| formula | space group | system | theory | result |
|---|---|---|---|---|
| Zn3V2O8 | Cmce | Pt substituting for V, 1 in 4 | r2SCAN+rVV10 | total spin moment per cell 1 μ_B; maximum atom-resolved spin moment 0.334 μ_B |
| sodium iron aluminum hydride (NaFeAlH<sub>6</sub>) | P312 | neutral interstitial fluorine atom, 72-atom simulation cell | r2SCAN meta-GGA | total spin moment per cell 1 μ_B |